DFT results

According to DFT (r2SCAN), MoAl5/Ge(111) has an interface energy E_int of 0.93 J/m^2. At the r²SCAN+rVV10 with HSE06 band edges level, I-42d ZnSnSb2(100) on F-43m AgI(100), fit 2 (remark: not checked against measurements) shows an E_v(ZnSnSb2) - E_v(AgI) of 1.62 eV and an E_c(ZnSnSb2) - E_c(AgI) of -0.30 eV.